Simulation summary

Crystal, System, Theory, Remark, "Co 2p3/2 BE (vs. EF, one-point calibration to experiment) [eV]"
"bare CoSi2(111), ending in a Si-Co-Si trilayer", "surface Co atom (bonded to 7 Si, and to Cl of the adsorbate; 0.5 Å below the adsorbate-free surface's top heavy atom) beside reacted SiH2Cl2 (split into ClH2Si (on Co and Si) and Cl (on Co and Si)), coverage 0.91 per nm²", PBEsol ΔSCF on r²SCAN+rVV10 geometries, "its lab check passed, but had no case like this; its calibration, in a metal, may not carry over; other products may be lower", 778.31
clean Co(0001) surface, "surface Co atom (bonded to H and 9 Co; level with the adsorbate-free surface's top heavy atom; one of 3 alike) beside reacted HCl (split into Cl (on Co) and H (on Co)), adsorbate coverage of 1.19 per nm²", RPBE ΔSCF on r²SCAN+rVV10 geometries, "its calibration, in a metal, may not carry over; other products may be lower; about the mean of a spin-split line", 778.18